Calculated properties

At the r2SCAN level, an O atom (neighbours Ga at 1.79 Å (which has 4 O), In at 2.13 Å (5 O), In at 2.17 Å (4 O); 2.68 Å from the defect) at an O vacancy (charge 0; the missing O was bonded to 1 In, 2 Ga and 1 Zn; nearest metals Ga at 1.5 Å, In at 1.9 Å, Zn at 2.0 Å, Ga at 2.4 Å and In at 3.2 Å) in amorphous In-Ga-Zn oxide (In:Ga:Zn = 2:1:3) (remark: not checked against measurements; a learned potential made the glass; with the core hole its sign may differ) shows an O 1s BE shift (initial state only) vs. mean O BE of the defect-free film of -0.30 eV and a defect-induced initial-state shift in the O 1s binding energy of the same atom of 0.31 eV.

According to r2SCAN, an O atom (neighbours Zn at 1.84 Å (which has 4 O), Ga at 1.92 Å (5 O), Ga at 1.93 Å (5 O); 2.4 Å from the defect) at interstitial H (charge -1; as H on metal; nearest metals Ga at 1.6 Å, Ga at 2.5 Å, In at 2.7 Å, Ga at 2.9 Å and Ga at 3.4 Å) in amorphous In-Ga-Zn oxide (In:Ga:Zn = 1:4:1) (remark: not checked against measurements; a learned potential made the glass; usually not the lowest form at this charge; without the cell's charged background, about 0.2 eV higher per unit of positive charge; with the core hole its sign may differ) has an O 1s BE shift (initial state only) vs. mean O BE of the defect-free film of -0.68 eV and a defect-induced initial-state shift in the O 1s binding energy of the same atom of -0.88 eV.

At the r2SCAN level, an O atom (bonded to 1 In and 2 Ga; 2.45 Å from the defect) at an O vacancy holding two H (charge 0; as two H on metals; the missing O was bonded to 2 In and 2 Ga; nearest metals Ga at 1.8 Å, In at 2.1 Å, Ga at 2.4 Å, In at 2.5 Å and In at 3.6 Å) in melt-quenched amorphous InGaZnO4 (quench rate 270 K/ps) (remark: not checked against measurements; a learned potential made the glass; with the core hole its sign may differ) shows an O 1s BE shift (initial state only) vs. mean O BE of the defect-free film of 0.08 eV and a defect-induced initial-state shift in the O 1s binding energy of the same atom of -0.31 eV.

According to r2SCAN, an O atom (bonded to 1 In and 2 Zn; 2.94 Å from the defect) at interstitial H (charge +1; as a hydroxyl; nearest metals In at 2.6 Å, Zn at 2.6 Å, In at 2.7 Å, In at 2.9 Å and In at 3.0 Å) in a-InZnO (In:Zn = 1:1) (remark: not checked against measurements; a learned potential made the glass; includes a lasting rearrangement of the glass; without the cell's charged background, about 0.2 eV higher per unit of positive charge; with the core hole its sign may differ) has an O 1s BE shift (initial state only) vs. mean O BE of the defect-free film of -0.36 eV and a defect-induced initial-state shift in the O 1s binding energy of the same atom of 0.15 eV.

According to r2SCAN, an O atom (bonded to 2 Ga and 1 Zn; to 3 Ga and 1 Zn without the defect; 1.91 Å from the defect) at an O vacancy holding one H (charge +1; as H on metal; the missing O was bonded to 3 Ga; nearest metals Ga at 1.7 Å, Ga at 1.8 Å, Ga at 2.2 Å, Ga at 3.5 Å and Ga at 3.5 Å) in a-GaZnO (Ga:Zn = 5:1) (remark: not checked against measurements; a learned potential made the glass; without the cell's charged background, about 0.2 eV higher per unit of positive charge; with the core hole its sign may differ) has an O 1s BE shift (initial state only) vs. mean O BE of the defect-free film of 0.21 eV and a defect-induced initial-state shift in the O 1s binding energy of the same atom of 0.31 eV.

At the r2SCAN level, an O atom (bonded to 2 In and 2 Zn; 3.92 Å from the defect) at interstitial H (charge +1; as a hydroxyl; nearest metals Zn at 2.4 Å, In at 2.6 Å, Ga at 2.7 Å, In at 3.1 Å and In at 3.1 Å) in amorphous oxide with a metal composition of In:Ga:Zn = 3:1:1 (remark: not checked against measurements; a learned potential made the glass; without the cell's charged background, about 0.2 eV higher per unit of positive charge; with the core hole its sign may differ) shows an O 1s BE shift (initial state only) vs. mean O BE of the defect-free film of 0.02 eV and a defect-induced initial-state shift in the O 1s binding energy of the same atom of 0.03 eV.

According to r2SCAN, an O atom (neighbours Ga at 1.87 Å (which has 4 O), In at 2.05 Å (4 O), In at 2.22 Å (6 O); 2.31 Å from the defect) at an O vacancy holding one H (charge +1; as H on metal; the missing O was bonded to 3 In and 1 Ga; nearest metals In at 1.9 Å, In at 2.5 Å, In at 2.6 Å, Ga at 2.7 Å and Zn at 3.0 Å) in amorphous oxide with a metal composition of In:Ga:Zn = 1:2:1 (remark: not checked against measurements; a learned potential made the glass; includes a lasting rearrangement of the glass; without the cell's charged background, about 0.2 eV higher per unit of positive charge; with the core hole its sign may differ) has an O 1s BE shift (initial state only) vs. mean O BE of the defect-free film of 0.37 eV and a defect-induced initial-state shift in the O 1s binding energy of the same atom of 0.85 eV.

According to r2SCAN, an O atom (bonded to 1 In and 2 Ga; 2.04 Å from the defect) at interstitial H (charge -1; as a hydroxyl; nearest metals Ga at 2.5 Å, In at 2.7 Å, Ga at 3.2 Å, In at 3.2 Å and Ga at 3.5 Å) in amorphous oxide with a metal composition of In:Ga:Zn = 2:2:1 (remark: not checked against measurements; a learned potential made the glass; it may ionize in a larger cell; metals trap two of the electrons, and in HSE06 such forms are almost never as stable as charge +1; includes a lasting rearrangement of the glass; without the cell's charged background, about 0.2 eV higher per unit of positive charge; with the core hole its sign may differ) has an O 1s BE shift (initial state only) vs. mean O BE of the defect-free film of -0.35 eV and a defect-induced initial-state shift in the O 1s binding energy of the same atom of -0.57 eV.

According to r2SCAN, an O atom (bonded to 1 Ga and 3 Zn; 2.97 Å from the defect) at an O vacancy (charge +2; the missing O was bonded to 1 In and 3 Zn; nearest metals Zn at 2.0 Å, Zn at 2.0 Å, Zn at 2.3 Å, In at 2.4 Å and In at 3.3 Å) in amorphous In-Ga-Zn oxide (In:Ga:Zn = 1:1:2) (remark: not checked against measurements; a learned potential made the glass; includes a lasting rearrangement of the glass; without the cell's charged background, about 0.2 eV higher per unit of positive charge; with the core hole its sign may differ) has an O 1s BE shift (initial state only) vs. mean O BE of the defect-free film of 0.63 eV and a defect-induced initial-state shift in the O 1s binding energy of the same atom of 0.30 eV.

At the r2SCAN level, an O atom (bonded to 3 In and 1 Ga; to 4 In without the defect; 2.84 Å from the defect) at interstitial H (charge -1; as H on metal; nearest metals Zn at 1.6 Å, Ga at 1.9 Å, Zn at 2.3 Å, Ga at 2.8 Å and Ga at 3.0 Å) in amorphous oxide with a metal composition of In:Ga:Zn = 2:3:1 (remark: not checked against measurements; a learned potential made the glass; usually not the lowest form at this charge; without the cell's charged background, about 0.2 eV higher per unit of positive charge; with the core hole its sign may differ) shows an O 1s BE shift (initial state only) vs. mean O BE of the defect-free film of -0.01 eV and a defect-induced initial-state shift in the O 1s binding energy of the same atom of 0.51 eV.

At the r2SCAN level, an O atom (bonded to 1 Ga and 3 Zn; to 3 Zn without the defect; 2.78 Å from the defect) at interstitial H (charge -1; as H on metal; nearest metals Zn at 1.7 Å, In at 2.0 Å, In at 2.6 Å, Zn at 3.0 Å and Ga at 3.1 Å) in amorphous oxide with a metal composition of In:Ga:Zn = 5:1:6 (remark: not checked against measurements; a learned potential made the glass; usually not the lowest form at this charge; without the cell's charged background, about 0.2 eV higher per unit of positive charge; with the core hole its sign may differ) shows an O 1s BE shift (initial state only) vs. mean O BE of the defect-free film of -0.29 eV and a defect-induced initial-state shift in the O 1s binding energy of the same atom of 0.43 eV.

According to r2SCAN, an O atom (bonded to 1 In, 1 Ga and 2 Zn; 3.97 Å from the defect) at interstitial H (charge +1; as a hydroxyl; nearest metals Ga at 2.4 Å, Zn at 2.6 Å, In at 2.6 Å, Ga at 3.1 Å and Ga at 3.5 Å) in amorphous oxide with a metal composition of In:Ga:Zn = 1:1:4 (remark: not checked against measurements; a learned potential made the glass; without the cell's charged background, about 0.2 eV higher per unit of positive charge; with the core hole its sign may differ) has an O 1s BE shift (initial state only) vs. mean O BE of the defect-free film of 0.82 eV and a defect-induced initial-state shift in the O 1s binding energy of the same atom of 0.08 eV.

According to r2SCAN, an O atom (bonded to 2 In and 1 Ga; to 2 In, 1 Ga and 1 Zn without the defect; 3.18 Å from the defect) at interstitial H (charge -1; as a hydroxyl; nearest metals Ga at 2.5 Å, Zn at 2.5 Å, Ga at 2.6 Å, In at 3.0 Å and Zn at 3.4 Å) in amorphous oxide with a metal composition of In:Ga:Zn = 1:3:2 (remark: not checked against measurements; a learned potential made the glass; metals trap two of the electrons, and in HSE06 such forms are almost never as stable as charge +1; without the cell's charged background, about 0.2 eV higher per unit of positive charge; with the core hole its sign may differ) has an O 1s BE shift (initial state only) vs. mean O BE of the defect-free film of -0.46 eV and a defect-induced initial-state shift in the O 1s binding energy of the same atom of -0.85 eV.

At the r2SCAN level, interstitial H (charge +1) in amorphous In-Ga-Zn oxide (In:Ga:Zn = 4:2:3) (remark: not checked against measurements; a learned potential made the glass; without the cell's charged background, about 0.2 eV higher per unit of positive charge; with the core hole its sign may differ; some sites aren't minima in HSE06; some sites include a lasting rearrangement of the glass) shows a ΔBE(O 1s) (initial state, with defect minus without for the same atoms, mean over non-OH O at r ≤ 4 Å from the defect, 23-site average) of 0.09 eV, an initial-state ΔEB(O 1s) (mean for non-hydroxyl O within 4 Å of the defect, referenced to the same atoms in the defect-free cell, lowest of 23 sites) of -0.10 eV and a highest of 23 per-site averages of the initial-state O 1s XPS binding energy shift for non-hydroxyl oxygen within 4 Å of the defect, with respect to the same atoms in its absence of 0.22 eV.

According to r2SCAN, an O atom (bonded to 2 In and 2 Zn; 3.01 Å from the defect) at an O vacancy holding two H (charge +2; as one H on metal and a hydroxyl; the missing O was bonded to 2 In and 2 Zn; nearest metals Zn at 1.9 Å, In at 2.0 Å, In at 2.3 Å, Zn at 3.0 Å and Zn at 3.5 Å) in a-InZnO (In:Zn = 1:2) (remark: not checked against measurements; a learned potential made the glass; without the cell's charged background, about 0.2 eV higher per unit of positive charge; with the core hole its sign may differ) has an O 1s BE shift (initial state only) vs. mean O BE of the defect-free film of -0.19 eV and a defect-induced initial-state shift in the O 1s binding energy of the same atom of 0.04 eV.

At the r2SCAN level, an O atom (bonded to 1 In, 1 Ga and 1 Zn; 2.44 Å from the defect) at interstitial H (charge +1; as a hydroxyl; nearest metals Zn at 2.3 Å, In at 2.6 Å, In at 2.7 Å, In at 2.7 Å and Zn at 3.0 Å) in amorphous oxide with a metal composition of In:Ga:Zn = 5:1:3 (remark: not checked against measurements; a learned potential made the glass; without the cell's charged background, about 0.2 eV higher per unit of positive charge; with the core hole its sign may differ) shows an O 1s BE shift (initial state only) vs. mean O BE of the defect-free film of 0.42 eV and a defect-induced initial-state shift in the O 1s binding energy of the same atom of 0.29 eV.

At the r2SCAN level, an O atom (bonded to 1 In and 3 Zn; 3.76 Å from the defect) at an O vacancy (charge 0; the missing O was bonded to 3 In; nearest metals In at 1.8 Å, In at 1.9 Å, In at 2.3 Å, Zn at 3.1 Å and Zn at 3.2 Å) in a-InZnO (In:Zn = 1:5) (remark: not checked against measurements; a learned potential made the glass; with the core hole its sign may differ) shows an O 1s BE shift (initial state only) vs. mean O BE of the defect-free film of 0.18 eV and a defect-induced initial-state shift in the O 1s binding energy of the same atom of 0.01 eV.

At the r2SCAN level, an O atom (bonded to 4 In; 3.02 Å from the defect) (the lower in shift of 2 such) at an O vacancy (charge +2; the missing O was bonded to 4 In; nearest metals In at 2.1 Å, In at 2.3 Å, In at 2.7 Å, In at 2.9 Å and In at 3.2 Å) in amorphous oxide with a metal composition of In:Ga:Zn = 10:1:1 (remark: not checked against measurements; a learned potential made the glass; without the cell's charged background, about 0.2 eV higher per unit of positive charge; with the core hole its sign may differ) shows an O 1s BE shift (initial state only) vs. mean O BE of the defect-free film of -0.22 eV and a defect-induced initial-state shift in the O 1s binding energy of the same atom of -0.24 eV.

At the PBEsol on r²SCAN geometries level, the model's only O atom bonded to three Zr and two Hf in the orthorhombic Hf0.5Zr0.5O2 in a stack of TiN(111)–orthorhombic Hf0.5Zr0.5O2–TiN(111) sandwich structure with its oxygen content raised by 5.6 atoms/nm² (remark: atoms' shifts narrowly missed their lab check; one small model of the interface; the oxide has a head-to-head domain wall; the shift's zero is unsure by a few tenths of an eV) shows an initial-state O 1s binding-energy shift (relative to the mean line 3 to 5.5 Å from the metal in the orthorhombic Hf0.5Zr0.5O2) of -0.33 eV.

According to r2SCAN, an O atom (bonded to 2 In and 2 Ga; 3.10 Å from the defect) at an O vacancy (charge +2; the missing O was bonded to 2 In and 1 Ga; nearest metals Ga at 2.1 Å, In at 2.4 Å, In at 2.7 Å, Ga at 3.0 Å and Ga at 3.4 Å) in amorphous In-Ga oxide (In:Ga = 1:2) (remark: not checked against measurements; a learned potential made the glass; without the cell's charged background, about 0.2 eV higher per unit of positive charge; with the core hole its sign may differ) has an O 1s BE shift (initial state only) vs. mean O BE of the defect-free film of 0.44 eV and a defect-induced initial-state shift in the O 1s binding energy of the same atom of -0.04 eV.

At the r2SCAN level, an O atom (bonded to 4 In; 3.50 Å from the defect) at interstitial H (charge -1; as a hydroxyl; nearest metals In at 2.6 Å, In at 2.7 Å, In at 3.0 Å, In at 3.1 Å and In at 3.2 Å) in amorphous In2O3 (remark: not checked against measurements; a learned potential made the glass; it may ionize in a larger cell; metals trap two of the electrons, and in HSE06 such forms are almost never as stable as charge +1; includes a lasting rearrangement of the glass; without the cell's charged background, about 0.2 eV higher per unit of positive charge; with the core hole its sign may differ) shows an O 1s BE shift (initial state only) vs. mean O BE of the defect-free film of 0.28 eV and a defect-induced initial-state shift in the O 1s binding energy of the same atom of -0.05 eV.

At the r2SCAN level, an O atom (bonded to 2 In and 2 Ga; 3.77 Å from the defect) at interstitial H (charge +1; as a hydroxyl; nearest metals Ga at 2.5 Å, Ga at 2.6 Å, Ga at 2.6 Å, In at 2.8 Å and In at 2.9 Å) in a-InGaO (In:Ga = 2:1) (remark: not checked against measurements; a learned potential made the glass; without the cell's charged background, about 0.2 eV higher per unit of positive charge; with the core hole its sign may differ) shows an O 1s BE shift (initial state only) vs. mean O BE of the defect-free film of 0.47 eV and a defect-induced initial-state shift in the O 1s binding energy of the same atom of -0.20 eV.

At the r2SCAN level, an O atom (bonded to 1 In and 2 Ga; 2.93 Å from the defect) at an O vacancy (charge +2; the missing O was bonded to 2 In and 2 Zn; nearest metals Zn at 2.2 Å, Zn at 2.4 Å, In at 2.5 Å, In at 2.7 Å and Ga at 2.9 Å) in amorphous oxide with a metal composition of In:Ga:Zn = 2:1:1 (remark: not checked against measurements; a learned potential made the glass; includes a lasting rearrangement of the glass; without the cell's charged background, about 0.2 eV higher per unit of positive charge; with the core hole its sign may differ) shows an O 1s BE shift (initial state only) vs. mean O BE of the defect-free film of -0.36 eV and a defect-induced initial-state shift in the O 1s binding energy of the same atom of 0.19 eV.

At the r2SCAN level, an O atom (bonded to 3 Ga; 3.62 Å from the defect) at interstitial H (charge -1; as a hydroxyl; nearest metals Ga at 2.5 Å, Ga at 2.5 Å, Ga at 2.6 Å, Ga at 2.7 Å and Ga at 2.7 Å) in glassy Ga2O3 (remark: not checked against measurements; a learned potential made the glass; metals trap two of the electrons, and in HSE06 such forms are almost never as stable as charge +1; includes a lasting rearrangement of the glass; without the cell's charged background, about 0.2 eV higher per unit of positive charge; with the core hole its sign may differ) shows an O 1s BE shift (initial state only) vs. mean O BE of the defect-free film of -0.01 eV and a defect-induced initial-state shift in the O 1s binding energy of the same atom of 0.12 eV.

According to r2SCAN, an O atom (bonded to 1 Ga and 2 Zn; to 4 Zn without the defect; 2.65 Å from the defect) at an O vacancy holding two H (charge 0; as two H on metals; the missing O was bonded to 2 Ga and 1 Zn; nearest metals Ga at 1.7 Å, Zn at 1.9 Å, Ga at 2.9 Å, Zn at 3.4 Å and Zn at 3.6 Å) in a-GaZnO (Ga:Zn = 1:5) (remark: not checked against measurements; a learned potential made the glass; includes a lasting rearrangement of the glass; with the core hole its sign may differ) has an O 1s BE shift (initial state only) vs. mean O BE of the defect-free film of -0.33 eV and a defect-induced initial-state shift in the O 1s binding energy of the same atom of -0.09 eV.

At the r2SCAN level, an O atom (bonded to 2 In, 1 Ga and 1 Zn; 2.62 Å from the defect) at interstitial H (charge -1; as a hydroxyl; nearest metals Zn at 2.4 Å, Zn at 2.7 Å, In at 2.7 Å, In at 2.7 Å and In at 2.8 Å) in amorphous oxide with a metal composition of In:Ga:Zn = 1:3:6 (remark: not checked against measurements; a learned potential made the glass; metals trap two of the electrons, and in HSE06 such forms are almost never as stable as charge +1; includes a lasting rearrangement of the glass; without the cell's charged background, about 0.2 eV higher per unit of positive charge; with the core hole its sign may differ) shows an O 1s BE shift (initial state only) vs. mean O BE of the defect-free film of -0.14 eV and a defect-induced initial-state shift in the O 1s binding energy of the same atom of -0.04 eV.